DFT results

r2SCAN gives the (010) face of IrPdSi2 [Pmc2_1] (6.1 Å thick film) a mean density of states in a window of roughly ±0.2 eV centred on E_F of 0.277 states/eV per atom.
r2SCAN gives CuLa2Mg4Pt [Amm2] a cell parameter a of 8.225 Å, a lattice parameter b of 4.401 Å and a unit-cell edge length c of 10.36 Å.
HSE06 gives a Cd-on-Zn substitution in stannite-type CuInS4Zn2 (25% Cd substitution) a cell parameter a of 5.550 Å, a unit-cell edge length c of 11.11 Å, a mean distance between the dopant and its 4 nearest neighbours of 2.518 Å and a relative change in mean atomic volume of 3.189 %.
HSE06 predicts that the (001) face of BaS3Te [Pnma] (22.0 Å thick film) has a conduction band minimum below the vacuum level of 2.6 eV.